First-principles data

Q: What does HSE06 on r2SCAN geometries give for an O atom (bonded to 4 In at 2.08 to 2.56 Å) in low-density non-crystalline InGaZnO4 (mass density 4.75 g/cm³) (pristine, quenched model 1) (remark: such values missed their lab check; a learned potential made the glass)?
A: The quadrupole coupling C_Q of ¹⁷O is 2.35 MHz.